DFT results

We ran HSE06 on Sr on Hf's site next to Sr on Hf's site in HfZrO4 [Pc] (polar orthorhombic phase, Hf and Zr in alternate (001) planes, charge -1, spin 1/2, about C1 symmetry, nucleus: Zr with 7 O at 2.03 to 2.38 Å, 2.11 Å from the atom with the most spin) (remark: this charge is never the stable one; the isotropic part is numerically unsure by about 3 MHz; the isotropic part lacks core polarization) and found that its ⁹¹Zr principal hyperfine coupling constant of smallest magnitude is 13.5 MHz, its intermediate-magnitude principal value of the ⁹¹Zr hyperfine tensor is 14.2 MHz and its ⁹¹Zr principal hyperfine coupling constant of largest magnitude is 16.3 MHz.
When Ca on Zr's site next to F on O's site in monoclinic ZrO2 [P21/c] (charge 0, spin 1/2, on the O site with 3 Zr at a mean 2.09 Å, about C1 symmetry, nucleus: Zr with 7 O at 2.05 to 2.27 Å, 3.24 Å from the atom with the most spin) is calculated with HSE06 (remark: this charge is never the stable one; the isotropic part is numerically unsure by about 3 MHz; the isotropic part lacks core polarization), the ⁹¹Zr principal hyperfine coupling constant of smallest magnitude is 3.40 MHz, the intermediate-magnitude principal value of the ⁹¹Zr hyperfine tensor is 3.53 MHz and the ⁹¹Zr principal hyperfine coupling constant of largest magnitude is 3.80 MHz.